Simulation summary

AlCa4Ga2 (R-3m, rhombohedral), (10-11)-oriented surface, t_film = 8.7 Å
functional: MACE-MPA-0 (machine-learned potential)
surface energy per unit area: 0.66 J/m²

Ag3BaY2 (P4/mmm, tetragonal), (110)-oriented surface, t_film = 5.2 Å
functional: PET-OMat-S (machine-learned potential)
surface energy per unit area: 0.56 J/m²